Computed values

cubic Ca6Pb2NF (space group No. 225); r2SCAN; energy above the convex hull: 0.0 meV/atom; cohesive energy E_c: 3.78 eV per atom; volumetric mass density: 4.81 g/cm^3; DFT+SOC formation energy: -1.409 eV per atom
orthorhombic ZrAgAl (space group No. 63); r2SCAN; shear modulus G: 50.3 GPa; Young's modulus: 131 GPa; Poisson's ratio ν: 0.30; volumetric mass density: 6.79 g/cm^3; bulk modulus B: 111 GPa; A_U: 1.6
trigonal LiGaHfCl6 (space group No. 163); r2SCAN+rVV10; V_zz at the Li nucleus: -0.005 ×10²¹ V/m²; EFG asymmetry parameter η at the Li site: 0.00; Li quadrupolar coupling constant C_Q (absolute value): 0.0052 MHz; highest pure quadrupole resonance frequency of lithium: 0.0026 MHz; V_zz at the Ga nucleus: -0.36 ×10²¹ V/m²; EFG asymmetry parameter η at the Ga site: 0.00
ScNiGa (space group C2/m); r2SCAN; Sc-3d N(E_F) per eV per Sc atom: 0.70; Ni-3d N(E_F) per eV per Ni atom: 0.47; Ga-4s N(E_F) per eV per Ga atom: 0.045; Ga-4p N(E_F) per eV per Ga atom: 0.45
GdAuO3 (space group Pbcm); r2SCAN shifted to the HSE06 gap; refractive index n along [100] at λ = 589 nm: 2.19; refractive index n_b at 589 nm: 2.33; refractive index along the c axis at 589 nm: 2.54
triclinic Fr4CuSi2O7 (space group No. 2); r2SCAN; energy above the convex hull: 0.0 meV/atom; volumetric mass density: 6.11 g/cm^3; DFT+SOC formation energy: -2.194 eV per atom
C14H20N2O10 (space group P-1); r2SCAN+rVV10; compression modulus: 16 GPa
monoclinic Y4GePTe2 (space group No. 10); r2SCAN+rVV10; V_zz at the Ge nucleus: 0.86 ×10²¹ V/m²; EFG asymmetry parameter η at the Ge site: 0.52; Ge quadrupolar coupling constant C_Q (absolute value): 4.07 MHz; highest pure quadrupole resonance frequency of germanium: 0.664 MHz; V_zz at the P nucleus: -0.49 ×10²¹ V/m²; EFG asymmetry parameter η at the P site: 0.67
VMnRu (space group I4mm); r2SCAN; Mn quadrupolar coupling constant C_Q (absolute value): 11.5 MHz; highest pure quadrupole resonance frequency of manganese: 3.46 MHz; V_zz at the Ru nucleus: -1.96 ×10²¹ V/m²; EFG asymmetry parameter η at the Ru site: 0.00; Ru quadrupolar coupling constant C_Q (absolute value): 21.8 MHz; highest pure quadrupole resonance frequency of ruthenium: 6.53 MHz
tetragonal La2NiPdC (space group No. 123); r2SCAN; elastic constant C11: 167 GPa; elastic constant C12: 57.5 GPa; elastic constant C13: 47.2 GPa; elastic constant C33: 251 GPa; elastic constant C44: 18.6 GPa; elastic constant C66: 37.4 GPa
trigonal CsSnIO6 (space group No. 149); r2SCAN; cell volume per atom: 18.4 Å3/atom
orthorhombic Pb3ZrF10 (space group No. 63); r2SCAN; F 2p electron count per atom (filled states): 5.6; mean energy of the filled fluorine 2p states measured from the valence band edge: -2.47 eV